Within DFT (r2SCAN), F-doped cubic SrTiO3 (Pm-3m) with 1.23% of the O sites substituted (6.2×10²⁰ cm⁻³) (periodic array of neutral dopants, at the undoped r2SCAN lattice, no spin-orbit coupling) (remark: not checked against measurements; forms that distort the whole host were lower) is found to have a change in VBM energy due to doping, with the host atom cores as reference of -0.037 eV, a VBM spectral weight of 99 %, a proportion of the VBM wavefunction residing on F of 0.1 %, a doping-induced conduction band edge shift (aligned at the host cores) of 0.042 eV, a conduction-band-edge spectral weight after doping of 99 % and a fraction of the conduction band edge state on fluorine of 0.0 %. Within PBEsol on r²SCAN geometries, the recoil ejection of Cl from the surface of (111) surface of aluminum, initially bare, with 7.3 chlorine atoms added per square nanometer (kick along the outward normal to the Cl atom, which has 1 Cl-Al bond to the surface and is outermost, 0.83 nm² cell at 0 K) (remark: the same calculation in r2SCAN missed its lab check on differences between elements' cohesive energies; may be of another electronic state than r2SCAN's) is found to have a rigid dissociation energy for loss of neutral Cl (no atoms relaxed) of 5.27 eV. Hg incorporated on the Al sublattice (Hg_Al) in corundum (Al2O3) (charge 0, spin 1/2, about C1 symmetry, nucleus: O with 3 Al at 1.83 to 1.96 Å and 1 Hg at 2.28 Å, 2.69 Å from the atom with the most spin) was studied in hybrid DFT (HSE06), where its ¹⁷O principal hyperfine coupling constant (smallest in magnitude) equals 0.89 MHz, its intermediate-magnitude principal value of the ¹⁷O hyperfine tensor equals 1.00 MHz, its ¹⁷O HFC principal value Aii (greatest in magnitude) equals -42.7 MHz and its core-polarization contribution to the ¹⁷O isotropic hyperfine coupling constant equals 12.0 MHz. An Er dopant on a Sn site in ordered inverse spinel Zn2SnO4 (space group P4122) was studied in DFT (r2SCAN), where its number of unpaired spins in the +1 charge state (4f electrons not counted) equals 0.0, its number of unpaired spins in the 0 charge state (4f electrons not counted) equals 1 and its number of unpaired spins in the -1 charge state (4f electrons not counted) equals 0.0. Within r²SCAN ΔSCF on r²SCAN+rVV10 geometries, a surface Hf atom (bonded to 6 O, and to O of the adsorbate; 3.0 Å below the adsorbate-free surface's top heavy atom) beside intact adsorbed SiMe3(OH) on a-HfO2 (6.7 OH/nm²) (coverage 0.84 per nm²) (remark: its lab check passed, but had no case like this; one small patch, and a learned potential made the glass; less sure for a transition metal in a compound) is found to have a Hf 4f7/2 CLS relative to the substrate component of 0.45 eV, an initial-state term of ΔEB(Hf 4f7/2) relative to the substrate line of 0.31 eV and a final-state relaxation term in BE(Hf 4f7/2) − BE(substrate Hf 4f7/2) of 0.14 eV. Within PBEsol ΔSCF on r²SCAN+rVV10 geometries, an N atom (bonded to 2 C and Ta, and to Ru of the surface; one of 3 alike) of intact adsorbed Ta(NMe2)5 on bare Ru(0001) (coverage 0.99 per nm²) (remark: not checked against measurements; at best metastable, as a reacted form is lower) is found to have a core-level N 1s binding-energy shift (relative to N bonded to 2 C and Ta in gaseous Ta(NMe2)5, a mean over 5 such atoms, after adding the adsorbate-free surface's work function) of 0.65 eV. the formation of RhH(PF3)3* and PF3* from RhH(PF3)4* on rhodium (111) precovered with NH at an areal density of 5.7 × 10¹⁴ cm⁻² (1.57 nm² cell) was studied in RPBE//rev-vdW-DF2 (remark: it binds differently on the clean surface; the clean surface's value is doubtful), where its transition-state energy relative to that on the clean surface, both referenced to the gas phase equals 0.70 eV. an O vacancy in amorphous In-Mg oxide (In:Mg = 5:1) (mean over sites) was studied in HISS (remark: a learned potential made the glass; leaves out levels buried in the valence band, so may be too shallow; some of its traps are shallow in r2SCAN, and may ionise in a larger cell), where its filled KS defect level vs. CBM, q = 0 equals -1.06 eV. An O atom (neighbours Ga at 1.86 Å (which has 4 O), Ga at 2.03 Å (5 O), Ga at 2.13 Å (5 O), Ga at 2.17 Å (5 O)) in non-crystalline In-Ga oxide of metal composition In:Ga = 1:5 (defect-free, quenched sample 1, 1 eV broadening, energy scale calibrated to ZnO's measured peak) was studied in r²SCAN with half a core hole (remark: not checked against measurements; a learned potential made the glass), where its O K-edge absorption cross section at the 1st of 4 peaks equals 1.26 Mb, its X-ray absorption cross-section σ at the 2nd of 4 O K-edge peaks equals 1.04 Mb, its O K-edge XANES peak cross-section (peak 3 of 4) equals 0.93 Mb and its peak absorption cross section σ_peak at the oxygen K edge (4th peak out of 4) equals 0.48 Mb. Substitutional B on the Si site at the C core of the basal 90° Shockley partial dislocation in hexagonal SiC (space group No. 186) (4H polytype, Burgers vector 1/3⟨1-100⟩, line along ⟨11-20⟩, glide plane (0001), core structure: glide set, with the single-period reconstruction, one defect per 12.3 Å of line) was studied in HSE06 on r²SCAN geometries (remark: not checked against measurements), where its stable q (core site, EF − EV = Eg/2) equals -1 e, its thermodynamically stable defect charge state in bulk, midgap Fermi level equals -1 e, its Fermi level above the bulk VBM at which the defect at the core changes between charge states +1 and 0 equals 0.89 eV, its Fermi level above the bulk VBM at which the defect at the core changes between charge states 0 and -1 equals 1.28 eV and its charge transition level ε(0/-1) in the bulk, relative to the VBM equals 0.15 eV. The reaction Zn-O + HCl → Zn-Cl + H-O of one molecule with one Zn-O bond in amorphous ZnSnO3 (at one 1.93 Å bond picked as typical, with the attacked Zn bonded to 4 O, and the leaving O to 3 Zn and 1 Sn at angles of 110°, 119° and 126° to the bond, in the product) was studied in r²SCAN+rVV10 (remark: a learned potential made the glass; other bonds change too; the molecule falls apart with no barrier; the attacked bond doesn't fully break), where its Bader charge on the attacked Zn atom equals 1.29 e, its QTAIM charge of the leaving O atom equals -1.29 e, its AIM charge on the chlorine atom from the reactant molecule equals -0.64 e and its partial charge (Bader) on the transferred H equals 0.65 e. Within G₀W₀@r²SCAN + r²SCAN relaxation energies, Mo incorporated on the Zr sublattice (Mo_Zr) in zircon (ZrSiO4) (remark: less sure for a partly filled d or f shell; the host's gap may be too narrow; not converged with the cell's size; not checked against measurements) is found to have a trap level Et − Ev (+2/+1) of 2.01 eV. Within DFT (r2SCAN), an ordered alloy with Al on 1 of 8 Ga sites in GaAs (space group F-43m) (neutral Ga7AlAs8 cell of symmetry F-43m, in shear on (111) along [11-2], other stresses relaxed) is found to have a deformation energy (42% strain in shear) of 289.2 meV atom⁻¹ and a deformation energy (45.5% strain in shear) of 321.1 meV atom⁻¹. Within r²SCAN with HSE06 band edges, Si incorporated on the Mg sublattice (Si_Mg) in MgAl2O4 spinel (space group No. 227) (with the pure elements as reservoirs) (remark: not checked against measurements) is found to have a defect formation energy at mid-gap of 0.92 eV and a most stable charge state with the Fermi level at midgap of 2 e. Within transition-state theory on RPBE with r²SCAN+rVV10's prefactor, a lone Zr adatom at a step of Cu(100) whose edge runs along a close-packed row (remark: the same calculation in r2SCAN+rVV10 missed its lab check on barriers; the adatom is metastable, as it's lower once it enters or rearranges the surface; the prefactor is assumed, and may be tenfold off) is found to have a frequency per pathway of exchange descent at the step edge at 25 °C of 1.8e+09 s⁻¹, a frequency per pathway of exchange descent at the step edge at 100 °C of 7.9e+09 s⁻¹, a frequency per pathway of exchange descent at the step edge at 250 °C of 4.3e+10 s⁻¹ and a frequency per pathway of exchange descent at the step edge at 400 °C of 1.1e+11 s⁻¹. As on Si's site next to C on O's site in α-quartz SiO2 (space group P3221) (in its lowest form at each charge) was studied in DFT (r2SCAN) (remark: not checked against measurements), where its trap level Et − Ev (0/−1) equals 4.39 eV, its ∂(ε(0/-1) − E_VBM)/∂P equals 39 meV/GPa and its pressure dependence of the (0/-1) level depth below EC, d(EC − ET)/dP equals 54 meV/GPa. Interstitial C diffusion in orthorhombic ZrSi2 (space group No. 63) (at the highest saddle for diffusion along [001], C next to 2 Si and 1 Zr, host Si displaced off the lattice sites) was studied in DFT (r2SCAN), where its lower vibrational energy ħω of C perpendicular to the migration path (host atoms fixed) equals 53 meV and its vibrational quantum of C for the higher of two modes orthogonal to the reaction coordinate (rigid host) equals 108 meV. An O atom (neighbours Zn at 1.95 Å (which has 4 O), Ga at 2.02 Å (4 O), In at 2.18 Å (5 O), Zn at 2.23 Å (4 O); 2.81 Å from the defect) at an O vacancy holding one H (charge +1; as H on metal; the missing O was bonded to 1 Ga and 3 Zn; nearest metals Zn at 2.0 Å, Zn at 2.2 Å, Ga at 2.3 Å, Zn at 2.7 Å and Zn at 3.3 Å) in amorphous multicomponent oxide with In, Ga and Zn cations in a mole ratio of 2:1:2 was studied in HSE06 ΔSCF on r²SCAN geometries (remark: not checked against measurements; a learned potential made the glass; without the cell's charged background, about 0.2 eV higher per unit of positive charge), where its O 1s core-level binding energy shift relative to the O average in the defect-free film equals 0.78 eV. Within r²SCAN on HSE06 geometries, a P–B defect pair (P_Si–B_Si) in hafnon (HfSiO4) (charge +1, spin 1/2, about Cs symmetry, nucleus: Hf with 8 O at 2.09 to 2.36 Å, 2.36 Å from the atom with the most spin) (remark: the isotropic part lacks core polarization) is found to have an A_iso(¹⁷⁷Hf) of -10.4 MHz and a ¹⁷⁷Hf dipolar HFC A_dip (A∥ = A_iso + 2A_dip) of -0.51 MHz. tetragonal (P42/nmc) HfO2 co-doped with 6.25 at.% La and 3.12 at.% W (cation basis) (stress-free, one quasi-random Hf29La2WO64 cell) was studied in r²SCAN+rVV10 (remark: the tetragonal cell is distorted, and is tetragonal only on average), where its average QTAIM atomic charge of Hf equals 2.74 e, its average QTAIM atomic charge of W equals 3.10 e and its average QTAIM atomic charge of O equals -1.36 e. Within r²SCAN+rVV10//rev-vdW-DF2, the reaction ZrI4* + AlCl3* → AlCl3I* + ZrI3* on Al-terminated D023-ZrAl3(110) (remark: the same calculation in rev-vdW-DF2 missed its lab check) is found to have a barrier height from the separately adsorbed reactants of 2.06 eV. Within r²SCAN + T-matrix and Boltzmann transport, an O interstitial (O_i) in zinc-blende AlSb (neutral) (remark: this method missed its lab check; rough, as an atom is too loosely held to be harmonic) is found to have a κL at 300 K with 1 × 10¹⁷ defects/cm³ of 62.7 W/m·K, a κL at 300 K with 1 × 10¹⁸ defects/cm³ of 61.3 W/m·K, a phononic thermal conductivity at 300 K with 1 × 10¹⁹ defects per cubic centimetre of 52.0 W/m·K, a phononic thermal conductivity at 300 K with 1 × 10²⁰ defects per cubic centimeter of 25.8 W/m·K and a lattice thermal conductivity at 300 K for a defect concentration of 1 × 10²¹ cm⁻³ of 9.03 W/m·K. A Hf–Al defect pair (Hf_Zr–Al_Zr) in monoclinic ZrO2 (charge -1, atom: Hf with 7 O at 2.04 to 2.25 Å, part of the defect) was studied in r²SCAN ΔSCF (remark: such values missed their lab check, which had only other elements; the frozen core may make Hf's shifts 10 to 20% too large), where its Hf 4f core-level binding energy shift relative to substitutional Hf on the Zr site in charge state 0 equals -0.25 eV, its initial-state Hf 4f binding-energy shift with respect to the Hf_Zr defect with charge 0 equals -0.25 eV and its final-state component of the Hf 4f CLS (vs. Hf_Zr with q = 0) equals 0.00 eV. Within HSE06 on r²SCAN geometries, interstitial Ag at the full screw dislocation core in cubic ZnS (space group No. 216) (Burgers vector 1/2⟨110⟩, line along ⟨110⟩, core structure: shuffle set, in the middle of a six-membered ring, one defect per 15.2 Å of line) (remark: not checked against measurements) is found to have a stable q (core site, EF − EV = Eg/2) of 1 e, a thermodynamically stable defect charge state in bulk, midgap Fermi level of 1 e, a Fermi level above the bulk VBM at which the defect at the core changes between charge states +1 and 0 of 2.59 eV, a Fermi level above the bulk VBM at which the defect at the core changes between charge states 0 and -1 of 2.69 eV and a charge transition level ε(+1/-1) in the bulk, relative to the VBM of 3.23 eV. Within spin-polarized r²SCAN+rVV10 on geometries relaxed without spin, the TaN/o-Hf0.5Zr0.5O2/TaN stack in short circuit ((001)-oriented Pca2_1 film, Ta-terminated (111) electrodes) (8 cation planes thick, ordered alloy, rock-salt TaN strained to fit the film, abrupt single-domain model, polarization counted from cubic fluorite, with 1/2 O added and 1/2 H added for each outermost cation at its top interface, at the bottom electrode) (remark: the same calculation in r2SCAN+rVV10 missed its lab check; an electrode reconstructed; includes any change in the interface's bonding) is found to have a ΔφBn on switching P from pointing toward the electrode to pointing away from it of -0.81 eV. Within DFT (r2SCAN), an extra Ag atom in amorphous SiOCN with 11% H (mean over cells' lowest sites) (remark: not checked against measurements; the glass is a bond-switching model) is found to have a trap level Et − Ev (+1/−1) of 2.48 eV. Within r²SCAN with semicore states, an O atom (bonded to 3 Ga at 1.89 to 1.93 Å) in amorphous multicomponent oxide with In, Ga and Zn cations in a mole ratio of 1:2:1 (defect-free, quenched sample 5) (remark: such values missed their lab check; a learned potential made the glass) is found to have a ¹⁷O NMR quadrupolar coupling parameter C_Q of 4.65 MHz. Within hybrid DFT (HSE06), an O–C defect pair (O_N–C_N) in sinoite (Si2N2O) (charge +1, spin 1/2, about C1 symmetry, nucleus: Si with 2 O at 1.59 to 1.78 Å, 1 N at 1.69 Å and 1 C at 1.79 Å, 1.79 Å from the atom with the most spin) (remark: the isotropic part lacks core polarization) is found to have a Si-29 contact hyperfine constant of 45.0 MHz and a ²⁹Si dipolar hyperfine coupling T (A∥ = a_iso + 2T) of -1.44 MHz. Within DD-r²SCAN, a H–N defect pair (H_i–N_O) in monoclinic InGaZnO4 (space group No. 10) (with its cations ordered, on the O site with 2 Ga + 2 Zn neighbours at a mean 2.03 Å, net spin 1 μB at charge +1 and 0 μB at charge 0, in a metastable form at charge +1) (remark: one charge is never the lowest (negative U); the pair isn't bound at some charges; such values missed their lab check) is found to have an emission FWHM at 0 K for electron capture in charge state +1 of 0.49 eV. (CH3)3CNH2* decomposition to CH3C(CH2)(CH3)NH2* and H* on the (110) face of molybdenum carrying 2.3 acetylacetonate groups per square nanometer (1.75 nm² cell, acac: acetylacetonate) was studied in rev-vdW-DF2 (remark: the layer has a lower arrangement that the search missed), where its stretched C-H bond length in the TS geometry (bond breaking) equals 1.53 Å, its imaginary frequency of the transition state (magnitude, rigid slab) equals 1136 1/cm, its Q_ads^TS (Bader, net) equals -0.28 e and its ZPE(TS) − ZPE(reactant state) equals -0.19 eV. CoCp2 adsorbed on bare Cu2O(111) (coverage 0.81 per nm², intact) was studied in rev-vdW-DF2//r²SCAN+rVV10 (remark: not checked against measurements; partly dissociated, with a bond stretched by over 18%; a dense layer's value rather than a lone molecule's; the surface is metastable, as it has a lower form), where its ΔE_ads (negative means binding) equals -1.28 eV. the TS of the protolysis W(CH3O)Cl4(g) + CH3OH(g) → W(CH3O)2Cl3(g) + HCl(g) (doublet path) was studied in ωB97X-D3(BJ), where its absolute frequency of the imaginary mode equals 599 1/cm, its overall charge on the first reactant's atoms by Hirshfeld (stockholder) partitioning equals -0.07 e and its net spin population (α − β) on the first reactant moiety equals 0.99.